| Crystal | Space group | Theory | r2SCAN electron mean free path at 300 K [nm] |
|---|---|---|---|
| RhSb | Pnma | phonons alone in r2SCAN, at 300 K | 7.9 |
| BaRuHgGe | P4/nmm | phonons alone in r2SCAN, at 300 K | 4.9 |
| Cu2SrSiAs | I4mm | phonons alone in r2SCAN, at 300 K | 11.5 |
| Ti2TlC | P63/mmc | phonons alone in r2SCAN, at 300 K | 18.7 |
| V4TiB4P3 | P3m1 | phonons alone in r2SCAN, at 300 K | 10.9 |
| Li4MgInSn4 | P4/mmm | phonons alone in r2SCAN, at 300 K | 10.1 |
| RhCsSb | P4/nmm | phonons alone in r2SCAN, at 300 K | 8.5 |
| IrLaGe3 | I4mm | phonons alone in r2SCAN, at 300 K | 9.2 |
| Zr2GeAsTe2 | P-4m2 | phonons alone in r2SCAN, at 300 K | 13.3 |
| Cd2K2GeAs | P4mm | phonons alone in r2SCAN, at 300 K | 14.8 |
| alpha2-GaTi3 | - | phonons alone in r2SCAN, at 300 K | 4.9 |
| hafnium monohydride | P42/mmc | phonons alone in r2SCAN, at 300 K | 6.6 |